| Crystal | Functional | Remark | Energy change on adsorbing an isolated atom on the surface (negative if bound) [eV] |
|---|---|---|---|
| single Mo atom adsorbed on a pseudomorphic Zn bilayer on Cu(111) | DFT-PBEsol | the same calculation in r2SCAN+rVV10 missed its lab check on metal adatoms; the adatom is metastable, as it's lower once it enters or rearranges the surface; functionals disagree on its spin; the added element's arrangement is assumed | -2.657 |